Calculated properties

We ran HSE06 on r²SCAN geometries on amorphous InGaZnO_x (In/Ga/Zn molar ratio 2/1/1) (defect-free) (remark: such values missed their lab check; a learned potential made the glass) and found that its average magnitude of the ¹⁷O quadrupole coupling constant C_Q (mean of 8 melt-quenched structures) is 3.67 MHz, its minimum over 8 quenched structures of the average absolute quadrupolar coupling C_Q for ¹⁷O is 3.32 MHz, its ¹⁷O NMR quadrupolar coupling C_Q (mean absolute value, maximum over 8 melt-quench models) is 3.96 MHz, its 1σ of the mean absolute ¹⁷O C_Q over 8 quenched samples is 0.22 MHz, its mean size of the quadrupole coupling C_Q of ⁶⁷Zn, mean over 8 quenched samples is 23.2 MHz and its minimum mean magnitude of the ⁶⁷Zn nuclear quadrupole coupling constant C_Q over 8 quenched samples is 20.7 MHz. When the 99 O atoms in amorphous In-Ga-Zn oxide (In:Ga:Zn = 1:2:1) (defect-free, quenched sample 7) is calculated with HSE06 on r²SCAN geometries (remark: such values missed their lab check; a learned potential made the glass), the ¹⁷O C_Q magnitude averaged over all sites is 4.22 MHz, the mean absolute ¹⁷O C_Q of the 58 OM3 sites (M = metal) is 5.32 MHz and the mean absolute ¹⁷O C_Q of the 40 OM4 sites (M = metal) is 2.68 MHz. We ran HSE06 on r²SCAN geometries on the 90 O atoms in gallium zinc oxide (amorphous, 1 Ga per 1 Zn) (defect-free, quenched sample 4) (remark: such values missed their lab check; a learned potential made the glass) and found that its ¹⁷O C_Q magnitude averaged over all sites is 4.28 MHz, its mean absolute ¹⁷O C_Q of the 54 OM3 sites (M = metal) is 5.17 MHz and its mean absolute ¹⁷O C_Q of the 36 OM4 sites (M = metal) is 2.94 MHz. We ran DFT (r2SCAN) on the 108 O atoms in indium gallium oxide (amorphous, 3 In per 1 Ga) (defect-free, quenched sample 5) (remark: such values missed their lab check; a learned potential made the glass) and found that its ¹⁷O C_Q magnitude averaged over all sites is 3.13 MHz, its mean absolute ¹⁷O C_Q of the 41 OM3 sites (M = metal) is 4.52 MHz and its mean absolute ¹⁷O C_Q of the 66 OM4 sites (M = metal) is 2.29 MHz.